DFT (LDA) predicts that W₂NbSb [P4₂/mmc] has a volume of 16.7 Å³ per atom.
PET-OMat-S (machine-learned potential) gives SrAl₂C₂ [P3̄m1] (+0.5% equibiaxial strain in (0001)) an energy relative to the unstrained cell of 0.623 meV/atom and a mean in-plane stress, positive in tension of 1.365 GPa.
DFT-PBEsol predicts that Mg₂Hf₂AsP₃ [Pm] (at a pressure of 3 GPa) has a volume of 18.1 Å³ per atom.
PET-OMat-S (machine-learned potential) gives In₄GaAl₃Sb₈ [P4̄m2] (remark: without LO-TO splitting) a highest zone-center phonon frequency of 304 cm⁻¹.
DFT-HSE06 predicts that WRu₂In [P4/mmm] has a density of states within about 0.2 eV of the Fermi level of 0.712 states/eV per atom, a mean Fermi velocity of 4.648 10⁵ m/s, a shear modulus (Hill average) of 80.85 GPa, a Young's modulus (Hill average) of 211.5 GPa, an elastic constant C11 of 284.4 GPa and an elastic constant C12 of 112.8 GPa.
DFT-HSE06 gives ZrInSe [P4/nmm] a lowest optical phonon at the zone centre (negative if imaginary) of 39.94 cm⁻¹.
DFT-r2SCAN predicts that Rb₄HClBr₂ [P2/m] (-2% axial strain in the [001] direction) has a calculated band gap of 4.03 eV.
In experiments on Al3Zr (tetragonal, I4/mmm), the band gap is 0 eV (a metal, no gap). DFT-HSE06 gives Al₃Zr [P4/mmm] a calculated band gap of 0.00 eV.
PET-MAD-S 1.6+D3(BJ) (machine-learned potential) predicts that Ca₂In₂Se₅ [P3̄m1] has a lowest optical phonon at the zone centre (negative if imaginary) of 23.50 cm⁻¹.
PET-OMAD-S (machine-learned potential) gives Ca₂Pd₂Zn [Immm] a volume of 20.6 Å³ per atom.
DFT-PBEsol predicts that Ti₂CdC MAX phase has a volume of 14.5 Å³ per atom.
DFT-r2SCAN predicts that TiWGe [I4mm] has a resistivity times mean free path, ρλ (in the basal plane) of 22.10 10⁻¹⁶ Ω m² and a resistivity times mean free path, ρλ (along c) of 16.15 10⁻¹⁶ Ω m².
PET-OMat-S (machine-learned potential) gives Ba2NiCd [R3m] an elastic constant C11 of 29.78 GPa, an elastic constant C12 of 20.97 GPa, an elastic constant C13 of 6.56 GPa, an elastic constant C33 of 15.85 GPa and an elastic constant C44 of -1.27 GPa.
DFT-r2SCAN gives AgPS [Pnma] a volume of 20.8 Å³ per atom.
DFT (LDA) gives HfCo₃Al₂ [P4/mmm] a density of states within about 0.2 eV of the Fermi level of 0.535 states/eV per atom.
As measured, Pd2Si (P-62m) has a formation enthalpy of -240 kJ/mol (298 K). DFT-PBEsol predicts that Pd₂Si [Immm] has a formation energy of -0.59 eV per atom.